Compound  Symmetry  System  Functional  Remark  Result
VY₂AsO₈  I4̄, No. 82  -  DFT (PBEsol)  -  incompressibility 156 GPa
α-Al₈Cr₅  R3m, No. 160  tin on the aluminum site (SnAl) (next to 9 Al and 3 Cr), 1 in 16  DFT (r2SCAN)  doubtful  density of electronic states g(E) within roughly 0.4 eV on either side of the Fermi level 0.504 states/eV per atom; spin polarisation of the electronic states near the Fermi level -26.94 %; net spin magnetization integrated over the cell 7.265 Bohr magnetons; max. atomic spin moment m_s 2.141 Bohr magnetons
cadmium tin oxide (CdSnO₂)  P2₁/m, No. 11  (001) surface plane, 15.3 Å film  r²SCAN+D3(BJ)-ATM  -  electron affinity (EA) 3.99 eV
CaCu4In  F-43m  -  DFT-LDA  -  density of electronic states g(E) within roughly 0.4 eV on either side of the Fermi level 0.422 states/eV per atom
cesium magnesium chromium hydride (Cs₂MgCrH₆)  P3̄m1, No. 164  -  SevenNet-l3i5 (machine-learned potential)  -  incompressibility 14 GPa
Nb-Mo-Pt compound NbMo₂Pt  P4₂/mmc, No. 131  neutral molybdenum-on-platinum antisite defect (MoPt), 32-atom cell  hybrid DFT (HSE06)  -  density of electronic states g(E) within roughly 0.4 eV on either side of the Fermi level 0.802 states/eV per atom
manganese gold sulfide (Mn₂AuS₄)  Fd3̄m, No. 227  neutral gold-on-sulfur antisite defect (AuS), 28-atom cell  DFT (r2SCAN)  -  density of electronic states g(E) within roughly 0.4 eV on either side of the Fermi level 0.342 states/eV per atom; spin polarisation of the electronic states near the Fermi level 94.64 %; net spin magnetization integrated over the cell 29 Bohr magnetons; max. atomic spin moment m_s 3.801 Bohr magnetons
AlGaMgSe₂Te₂  P1, No. 1  bismuth on the selenium site (BiSe) (site 1 of 2), 1 in 10  hybrid DFT (HSE06)  -  lattice parameter along the a axis 6.012 Å; unit cell dimension b 6.088 Å; lattice parameter c 7.026 Å; average nearest-neighbor distance at the 3-coordinate dopant site 2.753 Å; relative variation of the volume per atom 1.790 %
Mg4La2PtAg  Amm2  (110) surface, 9.7 Å film  r²SCAN+D3(BJ)  -  electron work function 3.46 eV
rubidium silver mercury selenide (RbAgHgSe₂)  C2/m, No. 12  (010) surface plane, 8.8 Å film  HSEsol  -  theoretical band-gap energy 1.96 eV
ZrHf₃S₇Se  P3m1, No. 156  tellurium on the sulfur site (TeS) (site 1 of 7), 1 in 28  DD-RSH-CAM  -  theoretical largest spacing between adjacent energy levels near the Fermi level 1.300 eV; theoretical E_LUMO − E_HOMO 1.300 eV
Zr-Zn-Al compound Zr₂ZnAl  Amm2, No. 38  (010) surface plane, 10.1 Å film  DFT-LDA  -  density of electronic states g(E) within roughly 0.2 eV on either side of the Fermi level 1.168 states/eV per atom
Sr-Ca-Ni-Zn compound SrCaNiZn  R3m, No. 160  neutral calcium-on-zinc antisite defect (CaZn), 28-atom cell, from the pure elements  SevenNet-l3i5 (machine-learned potential)  -  ΔE_f 1.37 eV
4H-Ag  P63/mmc  Ga substituting for Ag (site 2 of 2), 25% Ga  HISS  -  density of electronic states g(E) within roughly 0.4 eV on either side of the Fermi level 0.213 states/eV per atom
Ca-Au-Bi compound CaAuBi₂  P4/nmm, No. 129  (101) surface plane, 12.6 Å film  r²SCAN+SOC  -  density of electronic states g(E) within roughly 0.2 eV on either side of the Fermi level 0.378 states/eV per atom
magnesium lanthanum copper silicide (MgLa₂Cu₄Si₃)  P4̄m2, No. 115  indium on the magnesium site (InMg), 1 in 4  DFT-LDA  -  density of electronic states g(E) within roughly 0.4 eV on either side of the Fermi level 0.399 states/eV per atom